Calculated properties

- O<sub>9</sub>Pb<sub>3</sub>Ti<sub>2</sub>Zr [Pmm2], N incorporated on the O sublattice (site 1 of 6), 11.1% N doping: revPBE total magnetic moment per cell 0.935 μ_B, largest local spin magnetic moment μ<sub>spin</sub> 0.239 μ_B
- vacancy-ordered double perovskite Cs2SnCl6 [Fm-3m], (110) surface, 7.3 Å film: vdW-DF-cx computed band gap 2.87 eV; vs measured: bulk Cs2SnCl6 (vacancy-ordered double perovskite, Fm-3m): band gap = 3.9 eV
- Al<sub>4</sub>As<sub>4</sub>InSb (010) surface [Imm2], film thickness 6.2 Å: LDA surface energy σ 0.83 J m⁻²
- α-Br<sub>3</sub>Ti, free-standing 2D crystal, 2 layers thick: LDA work function 5.16 eV
- B8As3PSb4 [I-4m2]: HSE06@PBE computed band gap 1.35 eV
- SSeZn<sub>2</sub> [P3m1], Al incorporated on the Zn sublattice (site 1 of 6), 4.17% Al doping: PBE a-axis lattice constant 3.970 Å, c lattice constant 19.41 Å, ⟨d<sub>NN</sub>⟩ (dopant site, 4-fold coordination) 2.439 Å, relative change in volume per atom 0.976 %
- Pb2ZrTiO6 [I4mm], N substituting for O (next to 1 Zr), 1 in 18: PBE total magnetic moment per cell 1 μ_B, largest local spin magnetic moment μ<sub>spin</sub> 0.854 μ_B
- HfN<sub>3</sub>NbTa [Cm]: PBE average distance between Hf and its 6 nearest neighbours 2.247 Å
- rock-salt STh (110) surface, film thickness 10.0 Å: r2SCAN+SOC work function 3.03 eV; vs measured: STh (Fm-3m): work function = 3.4 eV (Richardson constant 100 A/cm2K2)
- jadeite (NaAlSi2O6) [C2/c], neutral Si vacancy, 40-atom cell, from the pure elements: PET-OMat-S+D3(BJ) (machine-learned potential) E<sub>form</sub> 15.01 eV
- Sb2S3, sheet: HSE06 ionization potential 6.57 eV
- NbS<sub>2</sub>Se<sub>2</sub>W [P-6m2], Sb incorporated on the S sublattice, 1 in every 8 substituted: r²SCAN (remark: doubtful: it includes the strain energy of another functional's geometry) substitution energy E<sub>sub</sub> 2.45 eV
- C<sub>6</sub>Nb<sub>3</sub>TaV<sub>2</sub> [C2/m]: PBEsol density of states within about 0.4 eV of the Fermi energy 0.424 states/eV per atom, polycrystalline shear modulus in the Voigt-Reuss-Hill approximation 212.1 GPa, Hill-averaged Young's modulus 520.6 GPa
- AgCuInPd [P3m1]: PW91 (remark: doubtful: it includes the strain energy of another functional's geometry) enthalpy of formation 0.02 eV per atom
- body-centered cubic W (110) surface, film thickness 8.9 Å: PBEsol density of states within about 0.2 eV of the Fermi energy 0.721 states/eV per atom
- HfSiTa (110) surface [Fmmm], film thickness 8.9 Å: PBE work function 3.80 eV
- Cd<sub>2</sub>Cl<sub>8</sub>MgZn, free-standing 2D crystal: LDA (remark: doubtful: it includes the strain energy of another functional's geometry) enthalpy of formation -1.41 eV per atom
- Cl<sub>3</sub>KNa<sub>2</sub> (010) surface [Immm], film thickness 11.8 Å: WC surface energy σ 0.15 J m⁻²
- Ta<sub>2</sub>W (100) surface [Fmmm], film thickness 8.1 Å: PBEsol density of states within about 0.2 eV of the Fermi energy 0.933 states/eV per atom
- CaH<sub>2</sub>O<sub>2</sub> [P-3m1], free-standing 2D crystal, 3 layers thick: PBE+D3(BJ) computed min. direct gap 3.674 eV
- β-MoSi<sub>2</sub> (0001) surface, film thickness 6.6 Å: LDA work function 4.42 eV; vs measured: MoSi2 (I4/mmm): work function = 4.73 eV
- Al<sub>2</sub>LaO<sub>6</sub>Sc (100) surface [Imm2], film thickness 7.9 Å: PBEsol (remark: doubtful: the cell's symmetry or starting geometry may have kept it from a lower structure) surface energy σ 1.67 J m⁻²
- CoCu<sub>2</sub>, thin film exposing the (001) face, ~11 Å thick, outermost Cu replaced by Ag: BLYP magnetic moment 0.52 Bohr magnetons per atom
- KH2OBr2Cl [Pc]: PBEsol average volume per atom 22.1 Å³ per atom
- chalcopyrite AgInSe2 [I-42d], (110) surface, 10.9 Å film: HSE06 computed min. direct gap 1.766 eV; vs measured: bulk AgInSe2 (I-42d): band gap = 1.18 eV
- zeta-Fe2N-type CW<sub>2</sub> (001) surface, film thickness 10.4 Å: AM05 work function 3.40 eV; vs measured: CW2 (phase not stated): work function = 3.8 eV
- TiSiC2 [R3m], Sb substituting for Si, under -1% of biaxial strain in the (0001) plane (on the ordered crystal's own axes), 1 in 16: LDA (remark: doubtful: it includes the strain energy of another functional's geometry) substitution energy E<sub>sub</sub> 2.81 eV
- Al3As2Sb [I-4m2], neutral Al-on-Sb antisite, 30-atom cell: LDA total magnetic moment per cell 1.993 μ_B, largest local spin magnetic moment μ<sub>spin</sub> 0.603 μ_B
- Al<sub>3</sub>As<sub>2</sub>P (11-20) surface [P3m1], film thickness 6.0 Å: PBE0@PBE electron affinity 4.56 eV
- Pt<sub>3</sub>Se<sub>5</sub>Te [P3m1], Bi incorporated on the Pt sublattice (site 2 of 3), 1 in every 12 substituted: rev-vdW-DF2 substitution energy E<sub>sub</sub> 0.90 eV
- GeSi<sub>3</sub>Ti<sub>2</sub> [C2]: SevenNet-0 (machine-learned potential) enthalpy of formation -0.55 eV per atom
- Al<sub>3</sub>CoTaTi (010) surface [Amm2], film thickness 3.8 Å: PBEsol work function 4.01 eV